Simulation summary

Within r2SCAN, ZrTa₂Zn (No. 51) is found to have a formation energy of -0.10 eV/atom.
Within r2SCANh, trigonal cesium antimony bromide (No. 164) is found to have a formation energy of -1.36 eV/atom.
ScCr2As2 (I4/mmm) was studied in r2SCAN+rVV10, where its volume equals 17.0 Å³/atom.
Ag2HfSiO5 (Pna21) was studied in r2SCAN, where its volume equals 13.3 Å³/atom.
Within r2SCAN, Mn2Ni3Si3 (Pm) is found to have a volume of 12.0 Å³/atom.
Sn₄As₂Se (No. 166) was studied in r2SCAN+rVV10, where its formation energy equals -0.17 eV/atom.
the AgOF(110) surface (No. 2) was studied in r2SCAN, where its surface energy equals 0.27 J/m2.
CuFeRh₂O₅ (No. 187) was studied in r2SCAN+U, where its shear modulus equals 56 GPa and its Young's modulus equals 154 GPa.
MnCoGa₆ (No. 65) was studied in r2SCAN, where its magnetic moment equals 0.00 μB/atom.
Sc2TiO5 (C2/m) was studied in r2SCAN, where its volume equals 12.1 Å³/atom.
the scandium carbodiimide(011̄2) surface (No. 167) was studied in r2SCAN, where its ionization potential equals 6.62 eV.
Ga₂TiO₄Se (No. 12) was studied in r2SCAN+U+rVV10, where its formation energy equals -2.18 eV/atom.
Within r2SCAN, Cu2HfO4 (P-1) is found to have a magnetic moment of 0.00 μB/atom.
SrZnTe₂ (No. 113) was studied in r2SCAN, where its formation energy equals -1.25 eV/atom.
KBaNb₂O₆ (No. 225) (double counting: following, bands: r2scan, kelvin: 600) was studied in r2SCAN+DMFT at 600 K, paramagnetic, where its paramagnet's gap by DMFT equals 0.0 eV, its mass enhancement by DMFT equals 1.16, its electronic heat capacity coefficient γ by DMFT, per formula unit equals 6.4 mJ/(mol K²), its paramagnet's largest lasting local moment along one axis by DMFT equals 0.10 μB and its largest instantaneous local moment along one axis by DMFT equals 1.39 μB.
Within r2SCAN+rVV10, the (01-12) surface of Co4Pd (R-3m) is found to have a work function of 4.83 eV.